First-principles data

Formula	Space group	Functional	Minimum optical phonon frequency ω_min at the Γ point (imaginary modes negative) [cm-1]
Co3Pt	Pm-3m	MACE-MPA-0 (machine-learned potential)	94.51